First-principles data

*SiClCH₃ → *SiCH₃ + *Cl over Ru(0001) | r²SCAN+rVV10//rev-vdW-DF2 (remark: not checked against measurements) | reaction energy for separately adsorbed reactants and products -0.85 eV
amorphous HfO2 between TiN(001) electrodes with 5.2 more O per nm², Hf atom (bonded to 5 O at 1.88 to 2.15 Å; bonded to the added O; 3.4 Å into the amorphous HfO2 from the electrode's outer plane) at interstitial O (4.3 Å into the amorphous HfO2 from the electrode's outer plane) in a stack | LAK ΔSCF on r²SCAN geometries (remark: atoms' shifts narrowly missed their lab check; one small model of the interface; the stack has a lower, rebuilt form; includes a wider rearrangement of the stack; atoms move off their sites; the oxide's binding energies are probably too high) | Hf 4f binding-energy shift from gaseous HfF₄ (Fermi-level reference for the solid, vacuum-level reference for the gas) -9.30 eV
bare TiN(100) following oxygen adsorption, 22.4 × 10¹⁴ cm⁻² O added, removal of one surface atom as NO(g), 0.71 nm² supercell | r²SCAN+rVV10 (remark: not checked against measurements; a rebuilt layer, which a real surface needn't reach; an upper bound; the slab may be too thin) | minimum removal energy over the sites sampled, any ligands coming from the surface 5.66 eV
Si₂ON₂ (Cmc2₁), point defect Taᵢ | r²SCAN (remark: the spin is unsure; a lower state may be missing) | local magnetic moment on the Ta atom in charge state +4, within its PAW sphere 0.77 μB | local magnetic moment on the Ta atom in charge state +3, within its PAW sphere 1.41 μB | local magnetic moment on the Ta atom in charge state 0, within its PAW sphere 0.56 μB | local magnetic moment on the Ta atom in charge state -2, within its PAW sphere 0.59 μB
amorphous SiO₂ slab terminated with OH at an areal density of 4.1 nm⁻², etch step (*O)2SiF2 + PF3(g) → (*O)SiF3 + *OPF2 (PF3 breaking the Si-O back bond; once the site has reacted with 1 HF), reacting Si: initial d(Si-F) = 1.57, 1.58 Å, d(Si-O) = 1.60, 1.61 Å, 1.61 Å bond broken, 1.45 nm² supercell | r²SCAN+rVV10 (remark: one patch of a glass that a learned potential made; one site of one small amorphous model; the surface is metastable, as it has a lower form; charges from the smooth valence density) | overall Bader (AIM) charge on the atoms of gas-phase origin at the TS geometry -0.13 e | Bader charge summed over all atoms from the incoming gas in the adsorbed-product configuration -0.09 e
Mn at the Σ9 (111)/(-1-15)[1-10] asymmetric tilt grain boundary in fcc Cu, substituting on the most open Cu site, one solute atom per 1.00 nm² | r²SCAN (remark: this method missed its lab check) | segregation energy relative to a substitutional site in bulk Cu (negative = favorable segregation) -0.26 eV
amorphous In-Ga-Zn oxide (In:Ga:Zn = 1:2:1), O atom (bonded to 1 Ga and 2 Zn; to 2 Ga and 1 Zn without the defect; 3.40 Å from the defect) at interstitial H (charge +1; as a hydroxyl; nearest metals Ga at 2.4 Å, Ga at 2.4 Å, Ga at 2.7 Å, Ga at 2.8 Å and Ga at 3.2 Å) | HSE06 on r²SCAN geometries (remark: such values missed their lab check; a learned potential made the glass; includes a lasting rearrangement of the glass) | C_Q (e²qQ/h) of ¹⁷O -3.18 MHz
the reaction CHC(CF3)O* → CF3CO* + CH* on Ir(211) | r²SCAN+rVV10//rev-vdW-DF2 (remark: not checked against measurements) | reaction energy for separately adsorbed reactants and products -0.63 eV
O-site vacancy in amorphous quaternary In–Ga–Zn–O, In:Ga:Zn = 4:1:1, 174-atom cell, configuration 5 | HSE06 (relaxed in HSE06) (remark: a learned potential made the glass; not checked against measurements; the RPA puts such levels lower in energy; corrected for the glass's own relaxation) | (+2/0) charge transition level below the conduction band minimum, between the most stable site of each charge state -0.47 eV
F on O's site in amorphous Ga-Zn oxide (Ga:Zn = 5:1), at an O site originally bonded to Ga at 1.87 Å, Ga at 1.93 Å, Ga at 1.95 Å, Fermi level at the conduction band minimum, against ½F2 and ½O2 | HSE (remark: a learned potential made the glass; not checked against measurements; one site in one model; includes a lasting rearrangement of the glass) | E^f (q = +1) -0.07 eV
β-phase Si₃N₄(0001) with surface group densities of 6.0 nm⁻² (NH₂) and 6.0 nm⁻² (NH), reaction N-SiH(NMe2)2* + H → N-SiH(NMe2)* + HNMe2 (ligand's removal by a hydrogen atom; following N-H* + SiH(NMe2)3 → N-SiH(NMe2)2* + HNMe2; the grafted Si is bonded to one NH of the surface), 1.50 nm² supercell | RPBE//r²SCAN+rVV10 (remark: not checked against measurements; the saddle covers only part of the step) | Ea from the adsorbed state 0.14 eV | ΔE‡ measured from the infinitely separated reactants 0.20 eV | backward barrier from the adsorbed products 0.17 eV | overall energy barrier including desorption (largest rise from any state to a later one) 0.20 eV
the reaction MoO2Cl2* + H* → MoO2Cl* + HCl* on Mo(321) precovered with 10.8 H per nm², 1.11 nm² cell | optB88-vdW//rev-vdW-DF2 (remark: the same calculation in rev-vdW-DF2 missed its lab check on clean surfaces' barriers; the layer rearranges into a higher form than its reference, and a lower one may exist; only an estimate, as no saddle converged; the clean surface's value is doubtful) | TS energy shift, covered minus clean surface, gas-referenced 1.51 eV
gas-phase dissociation Rh(acac)(C4H6)⁺ → Rh(acac)⁺ + 1,3-C4H6, acac: acetylacetonato, ligand: butadiene | ωB97M-V//ωB97X-D3(BJ) (remark: not checked against measurements) | dissociation energy at 0 K 2.68 eV
low-density a-InGaZnO₄ model with ρ = 5.53 g·cm⁻³, Zn atom (bonded to 4 O; 3.85 Å from the defect) at interstitial H (charge -1; as H on metal; nearest metals Zn at 1.6 Å, In at 2.0 Å, Zn at 3.2 Å, Zn at 3.3 Å and In at 3.7 Å) | HSE06 on r²SCAN geometries (remark: such values missed their lab check; a learned potential made the glass; usually not the lowest form at this charge) | nuclear quadrupole coupling constant C_Q of ⁶⁷Zn -34.2 MHz
tetragonal (P42/nmc) HfO2 with Mg on 3.12% of the cation sites and compensating vacancies on 1.56% of the O sites, clamped to the polar phase's (111) plane at +1% biaxial strain, in its own lowest orientation, one quasi-random Hf31MgO63 cell | r²SCAN+rVV10 (remark: not checked against measurements; the tetragonal cell is distorted, and is tetragonal only on average) | mean electronic dielectric constant 4.66
MoOCl on Si-terminated tetragonal MoSi₂(112) | rev-vdW-DF2 | closest Mo(ads)–Si(surf) contact 2.51 Å | shortest Mo-Mo bond length at the adsorbate/surface interface 3.20 Å | closest O(ads)–Si(surf) contact 1.67 Å | d_Mo–Cl of the adsorbed species 2.31 Å | d_Mo–O of the adsorbed species 1.96 Å
octafluorocyclobutane adsorbed on Si(111), with one H on each top Si atom, undissociated, 0.87 molecules/nm² | r²SCAN+rVV10 | surface deformation energy 0.00 eV | adsorbate preparation energy 0.01 eV | interaction energy (E_int) of the distorted fragments, adsorbate and surface -0.24 eV | nonlocal correlation contribution to the adsorption energy (dispersion) -0.21 eV
gas-phase reaction Bi(SiH3)3 → Bi(SiH3)2 + SiH3 | ωB97M(2)//PBE0-D3(BJ) (remark: not checked against measurements) | ΔH_diss(298 K) of the bond 226.9 kJ/mol
amorphous In-Ga-Zn oxide (In:Ga:Zn = 2:1:3), In atom (bonded to 6 O; 3.96 Å from the defect) at interstitial H (charge +1; as a hydroxyl; nearest metals Zn at 2.5 Å, Zn at 2.5 Å, In at 2.7 Å, Zn at 2.7 Å and In at 3.0 Å) | r²SCAN (remark: such values missed their lab check, which had only other elements; a learned potential made the glass) | ¹¹⁵In C_Q 237 MHz | quadrupolar asymmetry parameter ηQ 0.80
an extra Ga atom in amorphous Ta36Si14N50, relaxed from the largest voids, mean over sites | r²SCAN (remark: a learned potential made the glass) | q_Bader(Ga) at the energy minimum 0.83 e | volume of the Bader basin of Ga at its resting site 12.8 Å3 | magnetic moment of Ga at rest (not at a saddle point) 0.0 μB | shortest interatomic distance from Ga after relaxation 1.97 Å
one Sn atom on free-standing graphene with a divacancy whose 4 rim atoms each carry one H | HSE06+rVV10 on r²SCAN+rVV10 geometries (remark: the same calculation in r2SCAN+rVV10 missed its lab check) | adsorption energy at the most stable site, relative to the isolated atom (positive = bound) 1.31 eV | ETS (through-sheet penetration, free atom = 0) 1.59 eV | energy change from an adatom on the pristine sheet to the most stable site -0.85 eV | energy difference between the penetration transition state and an adatom on the pristine sheet, positive if the transition state is higher 2.04 eV
Br_Al in IrAl(110) (Al/Ir-terminated, site depth 4.4 Å) | BEEF-vdW on rescaled rev-vdW-DF2 geometries (remark: the same calculation in rev-vdW-DF2 missed its lab check on pure metals) | Br-for-Al substitutional energy with μ(Br) = E(HBr, gas) − ½E(H₂, gas) and μ(Al) = E(solid Al) per atom 7.28 eV
the aqueous cleavage of the Si-O bond of SiF3-OSi(OH)2F (a cluster model of SiO2) by H3PO4, 3 further explicit waters, etchant at 1 mol/L, associative path | ωB97M-V/C-PCM//B3LYP-D4 (remark: this method missed its lab check; the change with temperature is unreliable) | log10 of the per-bond transition state theory rate in s⁻¹ at 80 °C in 1 M etchant 3.7 | log10 of the per-bond transition state theory rate in s⁻¹ at 160 °C in 1 M etchant 3.2
anatase-type TiO₂ with Ti-site co-doping by 4 Ga and 4 Sb per 8 formula units, lowest-energy configuration found, zero stress | GGA-PBEsol (remark: the same calculation in r2SCAN+rVV10 missed its lab check; these methods wrongly put other TiO2 phases below rutile) | total energy referenced to the rutile polymorph 191.1 meV per formula unit
gas-phase oxidative addition Ir(MeCp) + H2 → IrH2(MeCp) | r²SCAN-D4//ωB97X-D3(BJ) (remark: the same calculation in ωB97M-V missed its lab check on transition metals' reaction enthalpies; strong spin-orbit coupling is left out) | enthalpy change from reactants to products at 298 K -262.5 kJ/mol
adsorbed CoI₂ on Si-terminated CoSi₂(111) | detailed balance with unit sticking on rev-vdW-DF2 (remark: this method missed its lab check on binding energies) | lg(k_des/s⁻¹) at T = 200 °C -24.3 | lg(k_des/s⁻¹) at T = 300 °C -17.0 | lg(k_des/s⁻¹) at T = 400 °C -11.9
reaction Rh(acac)(CO)2* → Rh(CO)2* + acac* on Si-terminated MnP-type RhSi(011) (axes b < a < c), acac: acetylacetonate | RPBE//rev-vdW-DF2 (remark: this method puts whole depositions too far uphill) | reaction energy for separately adsorbed reactants and products -0.64 eV
tetragonal (P42/nmc) HfO2 with Ca on 3.12% of the cation sites and compensating vacancies on 1.56% of the O sites, clamped to the polar phase's (001) plane at -1% biaxial strain, in its own lowest orientation, one quasi-random Hf31CaO63 cell | r²SCAN+rVV10 (remark: not checked against measurements) | mean electronic dielectric constant 4.71
gas-phase reaction Hf(CH3)2Cp2 + SiCl(OSiH3)3 → Hf(CH3)Cp2Cl + Si(CH3)(OSiH3)3, second reactant: a molecular model of a chloride; surface modeled: silica | r²SCAN-D4//ωB97X-D3(BJ) (remark: not checked against measurements; part of the path wasn't followed, so the barrier may be higher) | enthalpy of activation at 298 K (singlet pathway, from separated reactants) 106.4 kJ/mol
2H-WSe₂, point defect Ti_W | DD-RSH-CAM (remark: less sure for a partly filled d or f shell; a lower state may be missing; this method missed its lab check) | (0/-) defect level above the top of the valence band 0.30 eV | (0/-) defect level below the bottom of the conduction band 1.20 eV
parallel bilayer of PtSe2 on GaSe midway between AbbA BcA and AbbA CaB stacking, sites labeled bottom to top, uppercase for anions and lowercase for cations, strained to the same lattice parameter | LDA (remark: not checked against measurements) | stacking energy relative to AbbA BcA 20.51 meV per unit cell | perpendicular distance between facing atomic planes of neighbouring layers 3.066 Å | ΔV (top vacuum − bottom vacuum) -183.4 mV
reaction Zr(CH3NCH2)* → Zr* + CH3NCH2* on Si-terminated ZrSi2(021) (axes c < a < b) | harmonic transition-state theory on rev-vdW-DF2 (remark: this method missed its lab check on barriers) | log10 of the rate constant of the forward reaction in s⁻¹ at 200 °C 0.6 | log10 of the rate constant of the forward reaction in s⁻¹ at 300 °C 2.6 | log10 of the rate constant of the forward reaction in s⁻¹ at 400 °C 4.1 | log10(k_rev/s⁻¹) at 300 °C, per site at unit coverages 5.1